DFT results

formula	space group	method	remark	result
GaNbO$_{4}$	Pnc2	DFT-PBEsol	-	hole mass (harmonic mean over directions) 2.079 m_e; shear modulus (Hill average) 68.93 GPa; Young's modulus (Hill average) 184.4 GPa; Poisson's ratio (Hill average) 0.338; longitudinal speed of sound in a polycrystal 6.897 km/s
RbCdSbBr₃Cl₃	P1, triclinic	OFR2	doubtful	hole mass (harmonic mean over directions) 2.769 m_e
SrYNO	P4/mmm	TM	-	hole mass (harmonic mean over directions) 0.284 m_e
SnGe$_{2}$STe$_{2}$	P3m1	DFT-PBEsol	-	hole mass (harmonic mean over directions) 0.113 m_e; shear modulus (Hill average) 29.75 GPa; Young's modulus (Hill average) 72.98 GPa; elastic constant C11 99.05 GPa; elastic constant C12 24.46 GPa